Compound  Symmetry  System  Theory  Remark  Result
second transition state in the aqueous cleavage of the Ti-O bond of Ti(OH)3-OSi(OH)3 (a cluster model of a silicate of Ti) by F⁻  -  3 further explicit waters, etchant at 1 mol/L, a path on which the metal first binds the new group; at this point: 2 H transfers  B3LYP-D4/C-PCM  -  d(Ti–O) for the bond to the leaving group 2.108 Å; magnitude of the unstable-mode frequency 621 cm⁻¹
elementary step SiH4* + I* → SiH3* + HI* on Mo(110)  -  -  RPBE//rev-vdW-DF2  not checked against measurements  reaction energy for separately adsorbed reactants and products 2.01 eV
Si(100)-(2×1), with one NH2 and one H on each dimer, and every NH2 on the same side of the row  -  band of the rock of NH2 bonded to Si (the higher in wavenumber of 2 such; one mode per cell) at the reacting site after the step N-H* + MoO2Cl2 → N-MoO2Cl* + HCl, 1.2 nm² cell  PBEsol  not checked against measurements; the product may have lower forms  IR intensity per cell with the field normal to the surface 0.1 km/mol
amorphous In-Zn oxide (In:Zn = 2:1)  -  O atom (neighbours Zn at 2.09 Å (which has 4 O), In at 2.14 Å (3 O), In at 2.18 Å (6 O), In at 2.26 Å (6 O); 3.02 Å from the defect) at an O vacancy (charge +1; the missing O was bonded to 3 In; nearest metals In at 2.0 Å, In at 2.1 Å, In at 2.9 Å, In at 3.2 Å and In at 3.7 Å)  LAK on r²SCAN geometries  not checked against measurements; a learned potential made the glass; it may ionize in a larger cell; this form is never the stable one in HSE06  isotropic hyperfine interaction constant of the ¹⁷O nucleus -54.4 MHz; smallest-magnitude principal value of the ¹⁷O hyperfine tensor -47.0 MHz; ¹⁷O HFC tensor principal value of intermediate magnitude -47.3 MHz; ¹⁷O hyperfine coupling A_zz (largest-magnitude principal value) -68.8 MHz
sixfold-coordinated site on ScF3(100)  -  reaction Sc(CH3)2* + F* → Sc vacancy + ScF(CH3)2(g) at a top Sc atom (originally bonded to 6 F), simulation cell with a 1.62 nm² cross-section parallel to the surface  RPBE//r²SCAN+rVV10  not checked against measurements; includes a rearrangement of the surface; the vacancy's form may be peculiar to r2SCAN+rVV10  E_des of the etch product 3.45 eV
amorphous indium gallium zinc oxide with an atomic ratio of In:Ga:Zn = 3:1:1  -  In atom (bonded to 5 O; 3.23 Å from the defect) at an O vacancy holding one H (charge -1; as H on metal; the missing O was bonded to 2 In and 1 Zn; nearest metals Ga at 1.1 Å, Zn at 1.8 Å, Zn at 2.0 Å, In at 3.3 Å and Zn at 3.4 Å)  r2SCAN  not checked against measurements; a learned potential made the glass; it may ionize in a larger cell; metals trap two of the electrons, and in HSE06 such forms are almost never as stable as charge +1; without the cell's charged background, about 0.2 eV higher per unit of positive charge; with the core hole its sign may differ  In 1s XPS binding energy shift (initial-state approximation) referenced to the mean of all In sites in the defect-free film 0.05 eV; change in the atom's initial-state In 1s binding energy on introducing the defect 0.27 eV
o-Hf0.5Zr0.5O2 (Pca2₁, polar)  -  (111) film, 0% biaxial strain, Hf16Zr16O64 SQS cell, homogeneous polarization switching via the tetragonal phase  r²SCAN+rVV10  this method missed its lab check; real films switch at far lower fields  forward-switching intrinsic E_c, from the steepest gradient of the energy–polarization path 15.0 MV/cm; backward intrinsic coercive field (maximum-slope estimate from the switching path) 15.2 MV/cm
α-Al2O3  #167  O_{i}–O_{i} pair, charge state 0  r2SCAN  -  average Bader charge of 2 Al atoms 3.2 Å from the defect center 2.50 e; average Bader charge of 2 O atoms 3.8 Å from the defect center -1.66 e
Ni(Me-amd)2 adsorbed on Si-terminated NiSi2(111)  -  Me-amd: N,N'-dimethylacetamidinate  detailed balance with unit sticking on RPBE//rev-vdW-DF2  the same calculation in rev-vdW-DF2 missed its lab check on binding energies  log10 of the thermal desorption rate constant k_des in s⁻¹ at 200 °C 2.5; log10 of the thermal desorption rate constant k_des in s⁻¹ at 300 °C 5.7; log10 of the thermal desorption rate constant k_des in s⁻¹ at 400 °C 8.0
wurtzite GaN co-doped with Zn on 4.17% of cation sites and O on 4.17% of anion sites  -  unstressed, one Ga46Zn2N46O2 SQS, uniform polarity inversion across the flat-layer hexagonal state  PBEsol  the same calculation in r2SCAN+rVV10 missed its lab check; real films switch at far lower fields  forward-switching intrinsic E_c, from the steepest gradient of the energy–polarization path 38.1 MV/cm; backward intrinsic coercive field (maximum-slope estimate from the switching path) 38.0 MV/cm
the reaction C2H5* → C2H4* + H* on Al-terminated θ-CuAl2(001) precovered with 10.9 O per nm²  -  1.46 nm² cell  r²SCAN+rVV10//rev-vdW-DF2  the same calculation in rev-vdW-DF2 missed its lab check on clean surfaces' barriers; the surface itself rearranges; an adsorbed state may be short-lived; the layer has a lower arrangement that the search missed; may include a further rebuilding of the surface  barrier height from the adsorbed reactant to the transition state 1.41 eV
oxidation of the Si–Si bond in the silicon cluster model Si(OH)2F–SiH3 by aqueous peracetic acid  -  microsolvated by 3 additional H2O, c(etchant) = 1 mol/L, oxidation in multiple steps  LC-ωPBE-D3(BJ)/SMD//B3LYP-D4  this method missed its lab check  Gibbs energy of activation at 25 °C taken as the largest increase from the reactants or any preceding minimum 83.1 kJ mol⁻¹; log10 of the Eyring rate constant per bond (s⁻¹) at 25 °C and 1 M etchant -1.8